Computed values

* Ta2Nb2C3 (R3m), (11-20)-oriented surface, 7.8 Å thick: GGA-PBEsol surface energy γ 3.60 J/m2